r2SCAN+rVV10 and r2SCAN run on K8SnSb4 [Fd-3m] finished: strongest infrared line = 122 cm-1, strongest infrared line's intensity = 1008 km/mol, total infrared intensity = 1175 km/mol, highest polar longitudinal frequency = 167 cm-1
r2SCAN+rVV10 and HSE06 run on RhS2O6F2 [P-1] finished: strongest infrared line = 1136 cm-1, strongest infrared line's intensity = 2347 km/mol, total infrared intensity = 6096 km/mol, highest polar longitudinal frequency = 1351 cm-1
r²SCAN run on neighborite (NaMgF3) finished: strongest infrared line = 482 cm-1, strongest infrared line's intensity = 159 km/mol, total infrared intensity = 1090 km/mol, highest polar longitudinal frequency = 596 cm-1
r²SCAN run on Ba4Ga2O7 [P21/c] finished: strongest infrared line = 261 cm-1, strongest infrared line's intensity = 1026 km/mol, total infrared intensity = 8084 km/mol, highest polar longitudinal frequency = 697 cm-1
r2SCAN+U and HSE06 run on ZrVO4 [P2/c] finished: strongest infrared line = 609 cm-1, strongest infrared line's intensity = 1464 km/mol, total infrared intensity = 8473 km/mol, highest polar longitudinal frequency = 848 cm-1
r²SCAN run on alpha-eucryptite (LiAlSiO4) finished: strongest infrared line = 912 cm-1, strongest infrared line's intensity = 436 km/mol, total infrared intensity = 4560 km/mol, highest polar longitudinal frequency = 1093 cm-1
r²SCAN run on BaCaAs2O7 [P-1] finished: strongest infrared line = 747 cm-1, strongest infrared line's intensity = 762 km/mol, total infrared intensity = 5662 km/mol, highest polar longitudinal frequency = 941 cm-1
r2SCAN+rVV10 and r2SCAN run on BaSrAg2P2 [P-3m1] finished: strongest infrared line = 227 cm-1, strongest infrared line's intensity = 1474 km/mol, total infrared intensity = 2358 km/mol, highest polar longitudinal frequency = 271 cm-1
r2SCAN+rVV10 and r2SCAN run on SeF [P1] finished: strongest infrared line = 489 cm-1, strongest infrared line's intensity = 160 km/mol, total infrared intensity = 451 km/mol, highest polar longitudinal frequency = 687 cm-1
r2SCAN+U and HSE06 run on Fe11O12 [P-1] finished: strongest infrared line = 295 cm-1, strongest infrared line's intensity = 2231 km/mol, total infrared intensity = 16230 km/mol, highest polar longitudinal frequency = 607 cm-1
r2SCAN and HSE06 run on Gd3(SeO3)4F [P63mc] finished: strongest infrared line = 687 cm-1, strongest infrared line's intensity = 3113 km/mol, total infrared intensity = 10865 km/mol, highest polar longitudinal frequency = 882 cm-1
r2SCAN+rVV10 and r2SCAN run on Li3(TeO3)(OH) [P21/m] finished: strongest infrared line = 462 cm-1, strongest infrared line's intensity = 722 km/mol, total infrared intensity = 4040 km/mol, highest polar longitudinal frequency = 3783 cm-1
r²SCAN run on Li2UMo2O10 [P-1] finished: strongest infrared line = 742 cm-1, strongest infrared line's intensity = 3960 km/mol, total infrared intensity = 13321 km/mol, highest polar longitudinal frequency = 955 cm-1
r2SCAN+U and HSE06 run on MnAu2F8 [P21/c] finished: strongest infrared line = 555 cm-1, strongest infrared line's intensity = 833 km/mol, total infrared intensity = 2136 km/mol, highest polar longitudinal frequency = 638 cm-1
r2SCAN+rVV10 and r2SCAN run on TaOF3 [Cmcm] finished: strongest infrared line = 679 cm-1, strongest infrared line's intensity = 1515 km/mol, total infrared intensity = 4430 km/mol, highest polar longitudinal frequency = 1060 cm-1
r2SCAN+U and HSE06 run on Lu2V2O7 [P1] finished: strongest infrared line = 607 cm-1, strongest infrared line's intensity = 2021 km/mol, total infrared intensity = 16446 km/mol, highest polar longitudinal frequency = 886 cm-1
r²SCAN run on Sc2Se3 [P-31c] finished: strongest infrared line = 203 cm-1, strongest infrared line's intensity = 886 km/mol, total infrared intensity = 3159 km/mol, highest polar longitudinal frequency = 314 cm-1
PBEsol+U run on FePO4 [Cmcm] finished: strongest infrared line = 870 cm-1, strongest infrared line's intensity = 1636 km/mol, total infrared intensity = 6858 km/mol, highest polar longitudinal frequency = 1138 cm-1
r²SCAN run on syngenite (K2Ca(SO4)2·H2O) finished: strongest infrared line = 3466 cm-1, strongest infrared line's intensity = 2262 km/mol, total infrared intensity = 9785 km/mol, highest polar longitudinal frequency = 3500 cm-1
r²SCAN run on Y3ScO6 [R-3] finished: strongest infrared line = 336 cm-1, strongest infrared line's intensity = 2004 km/mol, total infrared intensity = 9068 km/mol, highest polar longitudinal frequency = 652 cm-1
r²SCAN run on Sr3Cu2Sc2O5Se2 [I4/mmm] finished: strongest infrared line = 311 cm-1, strongest infrared line's intensity = 3034 km/mol, total infrared intensity = 11323 km/mol, highest polar longitudinal frequency = 812 cm-1
r2SCAN and HSE06 run on Ba2AgWO6 [C2/m] finished: strongest infrared line = 566 cm-1, strongest infrared line's intensity = 2761 km/mol, total infrared intensity = 14021 km/mol, highest polar longitudinal frequency = 726 cm-1
r²SCAN run on SrBiCuS3 [Pnma] finished: strongest infrared line = 132 cm-1, strongest infrared line's intensity = 737 km/mol, total infrared intensity = 2865 km/mol, highest polar longitudinal frequency = 299 cm-1
r²SCAN run on 15R-ZnS [R3m] finished: strongest infrared line = 275 cm-1, strongest infrared line's intensity = 341 km/mol, total infrared intensity = 530 km/mol, highest polar longitudinal frequency = 343 cm-1; vs experiment: ZnS (cubic, F-43m): zone-centre LO phonon = 43.2 meV
r2SCAN+U and HSE06 run on Ca2TaMoO6 [C2/m] finished: strongest infrared line = 558 cm-1, strongest infrared line's intensity = 2213 km/mol, total infrared intensity = 11775 km/mol, highest polar longitudinal frequency = 766 cm-1
r²SCAN run on Ga4SnO8 [C2/m] finished: strongest infrared line = 454 cm-1, strongest infrared line's intensity = 1742 km/mol, total infrared intensity = 8486 km/mol, highest polar longitudinal frequency = 772 cm-1
PBEsol+U run on AlTi2O5 [Cmcm] finished: strongest infrared line = 464 cm-1, strongest infrared line's intensity = 3043 km/mol, total infrared intensity = 9375 km/mol, highest polar longitudinal frequency = 860 cm-1
r2SCAN+rVV10 and r2SCAN run on CsSnI3 [P4/mbm] finished: strongest infrared line = 50 cm-1, strongest infrared line's intensity = 400 km/mol, total infrared intensity = 1495 km/mol, highest polar longitudinal frequency = 134 cm-1
r2SCAN+rVV10 and r2SCAN run on CsTmS2 [P63/mmc] finished: strongest infrared line = 179 cm-1, strongest infrared line's intensity = 1048 km/mol, total infrared intensity = 1377 km/mol, highest polar longitudinal frequency = 298 cm-1
r²SCAN run on orthorhombic epsilon-Ga2O3 finished: strongest infrared line = 456 cm-1, strongest infrared line's intensity = 238 km/mol, total infrared intensity = 3405 km/mol, highest polar longitudinal frequency = 778 cm-1
r²SCAN run on AgScO2 [P63/mmc] finished: strongest infrared line = 344 cm-1, strongest infrared line's intensity = 2224 km/mol, total infrared intensity = 3250 km/mol, highest polar longitudinal frequency = 689 cm-1
r²SCAN run on double perovskite Ba2YSbO6 [Fm-3m] finished: strongest infrared line = 615 cm-1, strongest infrared line's intensity = 3102 km/mol, total infrared intensity = 8383 km/mol, highest polar longitudinal frequency = 715 cm-1